DFT results

Task: estimate the r2SCAN+SOC result for AuCu3-type Ir3U (remark: doubtful: it includes the strain energy of another functional's geometry).
Answer: formation energy from the elements -0.73 eV/atom

Task: estimate the MACE-MPA-0 (machine-learned potential) result for BiIn2Ni2 in #156.
Answer: formation energy from the elements -0.04 eV/atom

Task: estimate the DFT-r2SCAN result for Ga3AlSb2As2 in #38.
Answer: formation energy from the elements -0.26 eV/atom

Q: What does DFT-r2SCAN give for TaTi2Si4Ge2 in #5?
A: The formation energy from the elements is -0.44 eV/atom.